Relaxed structures from a DFT study of an O vacancy holding one H in amorphous In-Al-Zn oxide (In:Al:Zn = 3:1:2)

They can include metastable forms and reference structures, such as a clean host or a free molecule. Learned potentials proposed many of the starting structures, and made any amorphous part.

A periodic cell (Al11HIn33O87Zn22, charge +1), relaxed in r2SCAN:
154
Lattice="12.6124 0 0 0 12.6124 0 0 0 12.6124" pbc="T T T"
O 6.761 1.524 0.1
In 1.172 2.915 0.111
O 9.784 0.611 0.178
Al 8.751 4.814 0.19
O 0.762 0.849 0.32
O 10.388 5.435 0.285
In 8.65 8.341 0.333
Al 6.155 12.467 0.393
O 9.583 10.215 0.673
Zn 3.16 11.101 0.72
O 4.499 9.631 0.786
Zn 1.348 8.052 0.882
O 11.998 7.736 0.996
O 1.38 10.02 1.093
O 3.002 2.832 1.157
O 4.579 12.478 1.215
In 2.899 5.036 1.371
In 11.697 10 1.46
O 0.686 4.353 1.598
O 7.179 11.71 1.632
O 8.055 4.133 1.656
O 4.946 5.508 1.723
Zn 7.089 2.407 1.894
In 11.732 5.766 1.856
In 9.234 12.145 1.874
In 6.908 6.19 1.978
O 2.47 7.08 2.037
O 8.771 7.278 2.089
Zn 0.494 0.38 2.185
O 11.36 12.033 2.19
In 3.797 1.41 2.411
Zn 4.172 7.895 2.38
In 5.718 10.356 2.371
O 6.109 8.236 2.595
O 2.28 12.317 2.839
O 8.656 1.65 2.961
O 5.555 2.653 3.029
Zn 2.03 10.307 3.039
O 10.81 4.465 3.219
O 10.516 9.283 3.157
Zn 9.131 3.627 3.256
Zn 1.029 3.497 3.415
O 2.697 4.579 3.533
Al 9.293 8.11 3.519
O 3.8 9.761 3.504
O 0.226 10.229 3.535
O 0.596 1.61 3.734
In 4.805 4.759 3.729
O 0.063 6.472 3.728
O 6.797 5.771 3.993
Zn 11.359 11.455 4.094
O 9.344 11.932 4.222
O 4.271 6.848 4.3
In 12.113 8.459 4.347
In 2.18 6.528 4.398
O 5.977 11.041 4.369
O 3.748 1.433 4.518
Al 8.874 1.019 4.607
O 8.071 8.858 4.566
In 6.142 7.77 4.747
O 10.136 7.138 4.779
In 2.113 0.245 4.927
In 11.38 5.344 4.99
Al 4.448 10.385 5.034
Zn 7.832 10.854 4.979
In 5.649 1.935 5.107
O 8.453 3.963 5.125
O 0.289 3.831 5.317
O 1.386 8.249 5.294
O 7.39 0.923 5.512
O 10.062 2.019 5.542
In 12.132 1.822 5.582
O 5.572 4.07 5.553
Al 7.161 5.034 5.623
O 12.312 12.251 5.678
O 3.278 11.314 5.97
O 5.123 9.141 6.123
O 2.515 5.586 6.313
O 7.243 6.764 6.311
O 11.328 9.147 6.263
In 9.231 8.292 6.375
O 1.519 1.56 6.549
Al 9.446 3.476 6.492
In 1.828 3.711 6.825
O 10.527 4.831 6.776
O 8.269 10.162 6.914
Zn 11.462 10.938 6.918
In 0.676 8.603 7.204
O 5.549 1.893 7.298
Zn 5.212 3.955 7.508
O 7.29 4.589 7.482
Zn 7.191 0.929 7.554
In 3.426 6.775 7.722
O 9.032 0.253 7.767
In 6.161 9.821 7.785
In 0.706 0.078 7.948
O 11.773 1.579 7.881
O 12.609 6.789 7.855
O 0.835 10.618 7.865
Al 6.849 6.393 8.048
In 3.022 10.599 8.03
O 2.607 8.574 8.053
O 9.333 2.908 8.163
O 5.141 5.861 8.198
Zn 10.799 6.135 8.174
O 9.458 7.421 8.2
H 10.726 11.279 8.245
Zn 4.004 1.466 8.341
O 3.438 3.381 8.251
Al 8.647 11.255 8.308
O 6.846 11.733 8.419
Al 10.122 1.364 8.494
O 0.574 4.087 8.505
O 2.753 0.01 8.602
O 6.742 8.1 8.652
Al 0.596 5.736 9.106
O 4.714 10.336 9.297
In 7.917 3.899 9.399
O 2.311 5.994 9.42
In 0.113 2.491 9.67
O 7.57 5.951 9.707
In 8.473 8.238 9.842
O 8.977 10.343 9.764
O 7.255 1.994 9.929
Zn 5.613 12.127 9.872
O 0.458 0.428 10.065
O 10.299 1.089 10.201
O 11.812 5.849 10.223
O 4.521 1.086 10.317
In 3.282 4.211 10.253
In 2.51 0.46 10.77
O 2.057 2.561 10.761
O 5.308 4.253 10.819
In 6.032 6.278 11.128
Zn 2.585 7.04 11.139
O 4.43 7.559 11.107
Zn 5.711 2.378 11.153
Zn 10.984 4.48 11.333
O 10.008 8.204 11.317
Zn 10.116 10.315 11.301
In 8.656 1.612 11.444
O 8.967 3.773 11.357
O 1.047 8.166 11.448
In 5.2 9.518 11.388
O 2.693 11.153 11.43
O 7.095 8.48 11.521
O 11.984 2.895 11.553
Zn 11.77 7.411 11.58
Zn 1.065 10.147 11.603
O 6.096 11.452 11.596
In 11.657 0.396 11.791
O 11.875 10.856 11.888
O 2.443 5.196 11.96
O 7.549 6.091 12.574

A periodic cell (Al11HIn33O87Zn22, charge +1), relaxed in HSE06:
154
Lattice="12.6124 0 0 0 12.6124 0 0 0 12.6124" pbc="T T T"
O 9.772 0.577 0.148
O 6.769 1.512 0.09
In 1.161 2.907 0.126
Al 8.73 4.822 0.201
O 10.358 5.45 0.315
In 8.696 8.328 0.327
O 0.694 0.88 0.352
Al 6.158 12.458 0.386
O 9.602 10.198 0.677
Zn 3.196 11.106 0.682
O 4.542 9.662 0.762
Zn 1.352 8.067 0.902
O 12.006 7.73 0.996
O 1.387 10.033 1.098
O 2.964 2.831 1.2
O 4.583 12.506 1.204
In 2.893 5.033 1.385
In 11.695 9.996 1.474
O 0.683 4.359 1.594
O 7.184 11.686 1.611
O 8.041 4.133 1.659
O 4.932 5.489 1.757
Zn 7.08 2.407 1.884
In 11.738 5.764 1.852
In 9.232 12.134 1.856
In 6.879 6.196 1.982
O 2.463 7.07 2.05
O 8.726 7.292 2.086
Zn 0.477 0.389 2.206
O 11.345 12.018 2.194
In 3.809 1.413 2.411
In 5.734 10.334 2.363
Zn 4.14 7.891 2.473
O 6.08 8.226 2.626
O 8.657 1.649 2.947
O 2.271 12.336 2.871
O 5.553 2.649 3.028
Zn 2.016 10.339 3.035
O 10.512 9.243 3.147
Zn 9.128 3.624 3.245
O 10.805 4.467 3.202
Zn 1.026 3.497 3.42
O 2.691 4.586 3.547
Al 9.28 8.091 3.522
O 3.793 9.766 3.497
O 0.206 10.204 3.526
In 4.793 4.765 3.747
O 0.045 6.461 3.732
O 0.589 1.614 3.753
O 6.786 5.774 3.996
Zn 11.359 11.457 4.096
O 9.331 11.932 4.202
O 4.253 6.841 4.344
In 12.095 8.445 4.346
O 5.982 11.047 4.335
In 2.16 6.507 4.419
O 3.772 1.431 4.509
Al 8.873 1.018 4.588
O 8.07 8.844 4.574
O 10.124 7.128 4.785
In 6.137 7.758 4.763
In 2.14 0.275 4.935
In 11.363 5.327 4.967
Al 4.462 10.397 5.014
Zn 7.834 10.84 4.964
In 5.659 1.948 5.096
O 8.455 3.969 5.124
O 0.272 3.821 5.331
O 1.351 8.22 5.292
O 7.392 0.935 5.494
O 10.063 2.017 5.527
O 5.575 4.068 5.547
In 12.127 1.809 5.584
Al 7.16 5.032 5.625
O 12.279 12.252 5.688
O 3.291 11.319 5.953
O 5.158 9.171 6.103
O 2.485 5.575 6.332
O 7.233 6.758 6.312
O 11.325 9.134 6.265
In 9.231 8.292 6.372
Al 9.455 3.474 6.477
O 1.511 1.555 6.55
In 1.79 3.713 6.849
O 10.534 4.83 6.758
O 8.285 10.162 6.908
Zn 11.448 10.923 6.924
In 0.684 8.606 7.195
O 5.547 1.889 7.277
Zn 7.184 0.905 7.522
Zn 5.205 3.959 7.502
O 7.284 4.586 7.483
In 3.404 6.752 7.731
O 9.028 0.255 7.794
In 6.166 9.805 7.786
O 0.85 10.618 7.849
In 0.696 0.071 7.948
O 11.779 1.579 7.885
O 0.013 6.817 7.906
Al 6.846 6.389 8.047
O 2.627 8.572 7.993
In 3.029 10.596 8.002
O 9.348 2.913 8.148
Zn 10.82 6.153 8.134
O 3.421 3.388 8.249
O 5.136 5.873 8.179
O 9.45 7.409 8.187
Zn 3.995 1.477 8.312
Al 8.641 11.251 8.306
H 10.757 11.32 8.274
O 6.842 11.715 8.404
Al 10.128 1.367 8.496
O 0.568 4.094 8.538
O 2.748 0.003 8.573
O 6.764 8.098 8.65
Al 0.599 5.744 9.141
O 4.71 10.319 9.276
In 7.948 3.902 9.381
O 2.318 5.991 9.438
In 0.095 2.493 9.686
O 7.558 5.932 9.703
O 8.992 10.336 9.748
In 8.493 8.239 9.832
O 7.285 2.024 9.94
Zn 5.597 12.1 9.862
O 0.464 0.446 10.057
O 10.323 1.139 10.207
O 4.528 1.082 10.277
In 3.263 4.199 10.264
O 11.834 5.861 10.259
In 2.522 0.474 10.717
O 2.055 2.557 10.781
O 5.275 4.239 10.82
Zn 5.722 2.366 11.13
In 6.028 6.229 11.116
O 4.481 7.557 11.114
Zn 2.626 7.042 11.152
O 10.027 8.203 11.305
Zn 10.119 10.31 11.301
In 8.673 1.638 11.449
O 8.967 3.79 11.366
Zn 10.979 4.509 11.366
In 5.275 9.493 11.397
O 2.663 11.207 11.43
O 1.089 8.177 11.465
O 7.158 8.489 11.524
O 12 2.938 11.553
Zn 11.807 7.433 11.574
Zn 1.067 10.159 11.617
O 6.095 11.448 11.586
In 11.656 0.387 11.788
O 11.875 10.866 11.884
O 2.48 5.206 11.975
O 7.506 6.074 12.582

A periodic cell (Al11HIn33O87Zn22, charge +1), relaxed in r2SCAN:
154
Lattice="12.6124 0 0 0 12.6124 0 0 0 12.6124" pbc="T T T"
O 6.762 1.566 0.025
O 9.74 0.559 0.089
Al 8.678 4.843 0.136
In 1.12 2.818 0.225
O 10.314 5.397 0.347
In 8.584 8.297 0.277
Al 6.09 12.524 0.295
O 0.656 0.791 0.437
O 9.518 10.175 0.617
O 4.4 9.761 0.779
Zn 3.044 11.265 0.946
O 11.943 7.691 1.027
Zn 1.306 8.056 0.973
O 4.543 0.026 1.118
O 2.974 2.873 1.193
In 11.567 9.934 1.321
O 1.132 9.993 1.336
In 2.871 5.063 1.403
O 7.086 11.689 1.491
O 7.959 4.176 1.59
O 0.676 4.356 1.618
O 4.918 5.513 1.735
In 9.12 12.124 1.749
Zn 7.003 2.452 1.822
In 11.703 5.735 1.875
In 6.86 6.22 1.948
O 2.422 7.083 2.12
O 8.745 7.3 2.067
O 11.284 11.892 2.231
Zn 0.412 0.275 2.297
In 5.677 10.366 2.323
In 3.808 1.46 2.412
Zn 4.096 7.932 2.496
O 6.055 8.258 2.583
O 2.286 12.266 2.765
O 8.56 1.715 2.871
O 5.55 2.711 3.055
Zn 9.065 3.642 3.161
O 10.781 4.399 3.196
O 10.609 9.223 3.173
Zn 1.86 10.317 3.241
Zn 1.066 3.506 3.436
Al 9.319 8.063 3.503
O 3.695 9.739 3.526
O 2.71 4.574 3.579
O 0.663 1.631 3.745
In 4.822 4.771 3.736
O 0.046 6.406 3.77
O 8.959 11.929 3.913
O 6.81 5.787 3.963
Zn 10.9 11.138 3.99
O 0.233 10.349 4.216
O 4.274 6.848 4.326
O 5.914 11.05 4.304
In 12.155 8.364 4.447
Al 8.79 1.008 4.477
O 3.857 1.319 4.476
In 2.19 6.482 4.476
O 8.108 8.846 4.527
In 6.146 7.775 4.737
O 10.115 7.066 4.769
Zn 7.74 10.796 4.929
In 2.177 0.315 4.996
O 8.418 3.932 5.048
In 11.314 5.244 4.976
Al 4.422 10.373 5.012
In 5.682 1.977 5.143
O 10.086 1.924 5.367
O 0.313 3.843 5.361
O 1.386 8.127 5.451
O 7.472 1.057 5.63
In 12.151 1.881 5.572
O 5.584 4.117 5.584
Al 7.18 5.051 5.595
H 10.569 11.299 5.577
O 0.3 12.574 5.911
O 3.316 11.322 5.983
O 5.148 9.164 6.106
Zn 12.06 10.825 6.155
O 7.247 6.774 6.264
Al 9.349 3.275 6.369
O 2.563 5.627 6.404
In 9.246 8.311 6.362
O 11.349 8.925 6.408
O 1.999 1.736 6.794
O 10.491 4.568 6.772
In 1.835 3.804 6.949
O 8.183 10.136 6.864
O 5.459 1.943 7.295
In 0.643 8.508 7.368
Zn 5.188 4.005 7.539
O 7.39 4.614 7.46
Zn 7.218 1.185 7.689
O 9.854 12.331 7.721
In 3.473 6.792 7.838
In 6.194 9.873 7.767
O 0.753 10.603 7.764
O 11.853 1.725 7.855
O 9.016 2.458 7.916
Zn 10.749 6.06 7.927
In 0.761 0.133 7.972
Al 6.951 6.429 8.017
In 3 10.578 7.965
Zn 3.738 1.543 8.102
O 12.508 6.737 8.051
O 9.307 7.218 8.106
O 5.231 5.905 8.21
O 2.588 8.574 8.183
Al 8.698 11.209 8.231
Al 10.236 1.222 8.402
O 3.472 3.524 8.398
O 7.048 11.936 8.399
O 0.555 4.126 8.616
O 6.771 8.134 8.621
O 2.75 12.532 8.675
O 4.769 10.455 9.191
In 7.936 3.905 9.348
Al 0.586 5.736 9.291
O 2.308 6.047 9.489
O 9.101 10.222 9.612
In 0.108 2.512 9.74
O 7.585 5.96 9.715
Zn 5.624 12.255 9.749
In 8.498 8.175 9.812
O 7.223 2.018 9.862
O 0.46 0.445 10.082
O 10.308 1.212 10.145
O 4.502 1.156 10.252
In 3.27 4.236 10.373
O 11.993 5.794 10.555
In 2.567 0.477 10.778
O 2.03 2.572 10.874
O 5.32 4.318 10.877
O 4.426 7.677 11.037
Zn 5.674 2.429 11.091
In 5.999 6.354 11.058
Zn 2.592 7.133 11.178
Zn 10.118 10.26 11.219
O 8.942 3.792 11.304
O 10.008 8.166 11.306
In 8.637 1.631 11.382
In 5.166 9.624 11.394
Zn 11.011 4.429 11.467
O 7.071 8.549 11.462
O 6.063 11.533 11.481
O 11.948 2.807 11.644
Zn 11.789 7.394 11.65
O 1.063 8.248 11.559
O 2.645 11.235 11.624
Zn 1.065 10.199 11.705
In 11.641 0.408 11.774
O 11.837 10.855 11.848
O 2.505 5.321 12.01
O 7.522 6.171 12.535

A periodic cell (Al11HIn33O87Zn22, charge +1), relaxed in HSE06:
154
Lattice="12.6124 0 0 0 12.6124 0 0 0 12.6124" pbc="T T T"
O 6.79 1.559 0.008
O 9.73 0.539 0.067
Al 8.656 4.836 0.14
In 1.106 2.823 0.223
In 8.631 8.262 0.263
Al 6.112 12.521 0.287
O 10.285 5.39 0.361
O 0.586 0.834 0.458
O 9.52 10.152 0.619
O 4.454 9.833 0.764
Zn 3.116 11.345 0.945
O 11.92 7.665 1.023
Zn 1.276 8.039 1.002
O 4.576 0.111 1.097
O 2.932 2.88 1.231
In 11.542 9.931 1.328
In 2.87 5.062 1.413
O 1.069 9.966 1.351
O 7.1 11.678 1.481
O 7.944 4.177 1.595
O 0.665 4.357 1.613
In 9.126 12.125 1.741
Zn 7 2.447 1.818
O 4.91 5.508 1.766
In 11.694 5.72 1.868
In 6.845 6.218 1.956
O 2.418 7.069 2.131
O 8.713 7.312 2.07
O 11.264 11.88 2.239
Zn 0.402 0.275 2.3
In 5.72 10.335 2.322
In 3.828 1.492 2.412
Zn 4.072 7.922 2.576
O 6.035 8.243 2.611
O 2.295 12.265 2.736
O 8.562 1.716 2.872
O 5.552 2.72 3.062
Zn 9.054 3.643 3.164
O 10.77 4.403 3.188
O 10.601 9.205 3.176
Zn 1.849 10.332 3.212
Zn 1.067 3.499 3.43
Al 9.309 8.052 3.509
O 3.687 9.738 3.521
O 2.708 4.577 3.588
O 0.678 1.62 3.757
In 4.815 4.779 3.751
O 0.031 6.397 3.766
O 8.952 11.935 3.911
O 6.801 5.787 3.97
Zn 10.877 11.117 3.992
O 0.231 10.321 4.215
O 5.917 11.047 4.277
O 4.261 6.838 4.367
In 12.143 8.347 4.444
Al 8.789 1.013 4.475
O 3.881 1.297 4.46
In 2.175 6.46 4.49
O 8.108 8.836 4.539
O 10.112 7.063 4.77
In 6.144 7.762 4.754
Zn 7.738 10.792 4.928
In 2.197 0.332 4.994
In 11.312 5.236 4.955
Al 4.428 10.379 4.991
In 5.684 1.988 5.142
O 8.412 3.936 5.058
O 10.092 1.932 5.358
O 0.3 3.823 5.363
O 1.354 8.086 5.452
O 7.47 1.074 5.62
In 12.15 1.867 5.564
O 5.575 4.113 5.581
Al 7.169 5.046 5.605
H 10.596 11.328 5.598
O 0.335 12.586 5.911
O 3.321 11.32 5.966
O 5.172 9.186 6.085
Zn 12.115 10.814 6.115
O 7.225 6.764 6.272
Al 9.369 3.286 6.358
O 2.535 5.608 6.415
In 9.26 8.325 6.359
O 11.355 8.914 6.397
O 10.496 4.595 6.748
O 2.02 1.743 6.796
O 8.182 10.131 6.864
In 1.815 3.794 6.961
O 5.462 1.941 7.282
In 0.643 8.506 7.36
Zn 5.185 4.008 7.543
O 7.356 4.614 7.469
Zn 7.217 1.161 7.671
O 0.768 10.598 7.749
O 9.766 12.389 7.72
In 3.443 6.766 7.838
In 6.191 9.856 7.763
O 11.863 1.708 7.851
O 9.052 2.511 7.921
Zn 10.764 6.082 7.91
In 3.006 10.568 7.939
In 0.771 0.126 7.967
Al 6.928 6.427 8.021
Zn 3.739 1.551 8.091
O 12.515 6.762 8.093
O 9.319 7.238 8.095
O 2.597 8.566 8.132
O 5.209 5.92 8.216
Al 8.675 11.211 8.228
Al 10.237 1.245 8.405
O 3.464 3.534 8.405
O 7.017 11.911 8.385
O 0.549 4.129 8.626
O 6.78 8.132 8.623
O 2.75 12.515 8.66
O 4.759 10.427 9.174
In 7.959 3.906 9.33
Al 0.589 5.736 9.309
O 2.309 6.045 9.507
O 9.107 10.227 9.599
In 0.112 2.512 9.739
O 7.582 5.948 9.707
Zn 5.597 12.218 9.743
O 7.253 2.027 9.847
In 8.509 8.184 9.794
O 0.468 0.461 10.068
O 10.32 1.226 10.145
O 4.502 1.147 10.225
In 3.264 4.23 10.382
O 12.007 5.792 10.573
In 2.57 0.487 10.745
O 2.034 2.57 10.886
O 5.302 4.303 10.881
In 6.004 6.314 11.049
Zn 5.692 2.409 11.061
O 4.474 7.671 11.085
Zn 2.624 7.134 11.194
Zn 10.115 10.258 11.218
O 8.931 3.796 11.304
O 10.022 8.163 11.283
In 8.65 1.641 11.375
In 5.244 9.598 11.417
Zn 10.998 4.444 11.48
O 7.129 8.552 11.463
O 6.071 11.528 11.476
O 11.957 2.833 11.621
Zn 11.818 7.41 11.637
O 1.095 8.252 11.584
O 2.597 11.309 11.676
In 11.637 0.408 11.765
Zn 1.065 10.207 11.773
O 11.827 10.871 11.846
O 2.536 5.32 12.022
O 7.497 6.16 12.543

A periodic cell (Al11HIn33O87Zn22, charge +1), relaxed in r2SCAN:
154
Lattice="12.6124 0 0 0 12.6124 0 0 0 12.6124" pbc="T T T"
O 6.716 1.515 0.046
In 1.116 2.832 0.182
Al 8.684 4.779 0.251
O 10.352 5.303 0.253
In 8.697 8.188 0.303
O 0.936 0.729 0.38
Al 6.113 12.463 0.351
Zn 3.175 11.079 0.602
O 4.577 9.698 0.658
O 9.625 10.073 0.739
Zn 1.392 8.056 0.86
O 12.02 7.713 1.008
O 1.463 10.026 1.105
O 4.52 12.511 1.128
O 2.963 2.847 1.189
In 2.843 5.036 1.38
In 11.748 9.912 1.523
O 7.149 11.663 1.548
O 0.647 4.327 1.603
O 7.931 4.18 1.719
In 9.225 12.034 1.748
Zn 7.012 2.414 1.81
O 4.87 5.561 1.796
In 11.69 5.744 1.816
In 6.873 6.178 2.017
O 2.39 7.069 2.111
O 8.812 7.209 2.129
O 11.39 11.989 2.134
Zn 0.566 0.275 2.246
In 5.697 10.299 2.323
In 3.783 1.398 2.4
Zn 4.128 7.76 2.451
O 6.031 8.181 2.557
O 8.597 1.594 2.762
O 5.531 2.65 3.008
Zn 2.06 10.277 3.042
O 2.342 12.279 2.955
Zn 9.1 3.545 3.168
O 10.723 4.479 3.175
O 10.519 9.261 3.276
Zn 1.02 3.45 3.429
O 3.814 9.694 3.533
O 2.629 4.577 3.551
Al 9.292 8.066 3.561
O 0.241 10.159 3.561
O 0.604 1.563 3.732
In 4.725 4.727 3.766
O 12.585 6.473 3.757
O 6.688 5.778 4.027
O 9.283 11.864 4.029
Zn 11.34 11.419 4.067
O 5.942 11.114 4.263
Al 8.825 0.94 4.388
In 2.072 6.503 4.441
O 4.168 6.825 4.392
O 3.725 1.56 4.517
In 12.057 8.454 4.509
O 7.946 8.771 4.457
In 6.02 7.76 4.733
O 10.113 7.184 4.946
Zn 7.784 10.828 4.87
In 2.219 0.272 4.991
O 8.291 3.872 4.986
In 11.313 5.275 4.954
Al 4.484 10.403 5.028
In 5.667 1.92 5.079
O 10.076 1.979 5.171
O 0.235 3.789 5.318
O 7.43 0.899 5.445
O 1.262 8.177 5.464
In 12.104 1.74 5.55
O 5.51 4.049 5.59
Al 7.09 4.975 5.612
O 12.013 12.184 5.77
O 3.336 11.333 6
O 5.257 9.234 6.124
Al 9.33 3.246 6.214
O 2.457 5.55 6.33
O 7.187 6.69 6.3
In 8.755 8.173 6.394
O 1.435 1.486 6.554
O 11.371 9.335 6.588
O 10.381 4.591 6.696
O 8.275 10.211 6.702
In 1.787 3.668 6.841
Zn 10.679 11.287 6.978
O 5.485 1.841 7.239
H 10.897 8.753 7.232
In 0.752 8.692 7.406
Zn 7.248 1.111 7.522
O 7.286 4.563 7.512
O 8.842 2.272 7.581
Zn 5.224 3.921 7.565
In 3.411 6.752 7.694
In 6.434 10.028 7.73
O 11.729 1.623 7.884
Zn 10.813 6.011 7.886
O 12.564 6.849 8.012
O 2.758 8.617 8.05
In 0.534 12.598 7.981
Al 6.825 6.364 8.062
O 9.781 7.578 8.083
In 3.115 10.68 8.106
O 5.14 5.884 8.238
O 0.961 10.604 8.184
Zn 3.956 1.483 8.324
O 3.424 3.403 8.275
O 7.021 8.161 8.422
O 0.581 4.133 8.504
O 7.279 12.015 8.497
O 2.659 0.094 8.606
Al 10.156 1.818 8.632
Al 9.025 11.673 8.849
O 4.965 10.549 9.143
Al 0.605 5.751 9.208
In 8.167 3.921 9.373
O 2.337 6.036 9.42
O 10.303 3.368 9.492
O 9.643 0.526 9.715
In 0.059 2.599 9.723
O 7.67 5.996 9.67
O 7.206 2.102 9.837
In 8.642 8.179 9.78
Zn 5.781 12.335 9.81
O 9.137 10.271 9.853
O 0.324 0.492 10.099
O 4.514 1.152 10.299
In 3.256 4.257 10.288
O 12.076 5.69 10.532
In 2.477 0.509 10.742
O 1.995 2.621 10.812
O 5.267 4.35 10.866
O 4.534 7.668 10.959
Zn 5.713 2.492 11.09
In 6.083 6.313 11.101
Zn 2.697 7.125 11.102
Zn 10.861 4.283 11.26
O 10.094 8.096 11.327
In 5.362 9.583 11.304
O 2.703 11.166 11.304
In 8.537 1.524 11.382
O 7.199 8.468 11.421
Zn 10.207 10.209 11.413
O 8.666 3.645 11.546
O 1.121 8.181 11.462
Zn 1.107 10.133 11.539
O 6.188 11.527 11.499
Zn 11.864 7.296 11.611
O 11.889 2.63 11.691
In 11.774 0.327 11.938
O 2.538 5.332 11.98
O 11.944 10.802 11.963
O 9.775 0.425 12.57
O 7.552 6.138 12.609

A periodic cell (Al11HIn33O87Zn22, charge +1), relaxed in HSE06:
154
Lattice="12.6124 0 0 0 12.6124 0 0 0 12.6124" pbc="T T T"
O 6.732 1.497 0.035
O 7.528 6.125 0.002
In 1.116 2.834 0.18
Al 8.685 4.79 0.264
O 10.346 5.325 0.266
In 8.73 8.176 0.298
Al 6.12 12.452 0.346
O 0.873 0.767 0.415
Zn 3.192 11.1 0.607
O 4.591 9.72 0.664
O 9.634 10.066 0.745
Zn 1.378 8.06 0.89
O 12.015 7.707 1.018
O 1.45 10.028 1.125
O 4.54 12.531 1.14
O 2.94 2.843 1.218
In 2.852 5.03 1.389
In 11.738 9.915 1.538
O 7.165 11.642 1.526
O 0.649 4.325 1.596
O 7.931 4.183 1.723
In 9.233 12.036 1.74
Zn 7.018 2.413 1.806
O 4.875 5.52 1.812
In 11.702 5.733 1.813
In 6.853 6.179 2.017
O 2.391 7.05 2.112
O 8.782 7.21 2.116
O 11.376 11.974 2.155
Zn 0.544 0.293 2.264
In 5.722 10.285 2.316
In 3.802 1.409 2.399
Zn 4.092 7.797 2.512
O 6.009 8.175 2.569
O 8.606 1.591 2.757
O 5.538 2.646 3.007
O 2.332 12.295 2.963
Zn 2.037 10.306 3.056
Zn 9.102 3.545 3.167
O 10.728 4.478 3.165
O 10.521 9.22 3.262
Zn 1.025 3.452 3.43
O 3.8 9.697 3.522
O 2.635 4.58 3.562
Al 9.285 8.043 3.55
O 0.219 10.145 3.579
O 0.605 1.569 3.756
In 4.725 4.742 3.775
O 12.581 6.454 3.76
O 6.687 5.792 4.032
O 9.276 11.864 4.028
Zn 11.341 11.423 4.085
O 5.947 11.097 4.236
Al 8.828 0.942 4.382
O 4.159 6.825 4.407
O 7.947 8.751 4.442
O 3.752 1.547 4.504
In 2.065 6.484 4.455
In 12.045 8.431 4.496
In 6.017 7.758 4.736
In 11.308 5.258 4.94
O 10.11 7.171 4.937
Zn 7.789 10.805 4.858
In 2.232 0.302 4.985
O 8.298 3.889 4.987
Al 4.489 10.405 5.003
In 5.678 1.94 5.068
O 10.078 1.988 5.164
O 0.232 3.787 5.331
O 7.427 0.912 5.423
O 1.229 8.143 5.461
In 12.101 1.745 5.556
O 5.519 4.056 5.578
Al 7.095 4.987 5.615
O 12.007 12.207 5.779
O 3.34 11.341 5.964
O 5.258 9.242 6.101
Al 9.331 3.253 6.212
O 2.449 5.547 6.345
O 7.178 6.704 6.306
In 8.759 8.157 6.372
O 1.436 1.494 6.55
O 11.369 9.323 6.583
O 10.387 4.599 6.683
O 8.237 10.165 6.687
In 1.767 3.678 6.857
Zn 10.678 11.304 6.99
O 5.495 1.852 7.222
H 10.889 8.755 7.225
In 0.747 8.69 7.39
Zn 7.255 1.095 7.493
O 7.299 4.575 7.506
O 8.849 2.264 7.566
Zn 5.221 3.927 7.553
In 3.399 6.741 7.707
In 6.428 10 7.725
O 11.736 1.626 7.901
Zn 10.818 6.022 7.884
O 12.565 6.864 8.043
O 2.752 8.611 8.006
In 3.119 10.673 8.043
In 0.547 12.608 7.975
Al 6.823 6.365 8.066
O 9.745 7.566 8.075
O 0.976 10.615 8.115
O 5.136 5.885 8.213
Zn 3.963 1.493 8.304
O 3.413 3.407 8.271
O 0.587 4.138 8.527
O 6.994 8.153 8.462
O 7.281 12.012 8.492
O 2.67 0.084 8.577
Al 10.153 1.821 8.63
Al 9.025 11.688 8.862
O 4.949 10.543 9.094
Al 0.607 5.759 9.228
In 8.18 3.929 9.365
O 2.34 6.034 9.435
O 10.288 3.381 9.474
O 9.64 0.545 9.73
In 0.061 2.598 9.724
O 7.652 5.979 9.674
In 8.64 8.203 9.774
Zn 5.767 12.29 9.798
O 7.237 2.134 9.853
O 9.133 10.284 9.861
O 0.339 0.501 10.091
O 4.524 1.14 10.268
In 3.243 4.247 10.291
O 12.08 5.694 10.544
In 2.493 0.513 10.691
O 2.003 2.609 10.819
O 5.243 4.336 10.862
O 4.567 7.653 10.996
Zn 5.722 2.478 11.07
In 6.086 6.274 11.099
Zn 2.715 7.111 11.124
Zn 10.852 4.291 11.267
O 10.097 8.1 11.313
In 5.408 9.547 11.346
O 2.669 11.217 11.342
In 8.557 1.549 11.392
O 7.238 8.471 11.44
Zn 10.208 10.212 11.42
O 1.145 8.183 11.487
O 6.158 11.504 11.499
O 8.703 3.657 11.56
Zn 11.876 7.306 11.615
Zn 1.106 10.137 11.584
O 11.9 2.647 11.669
In 11.778 0.335 11.928
O 2.555 5.314 11.991
O 11.939 10.821 11.969
O 9.788 0.439 12.571
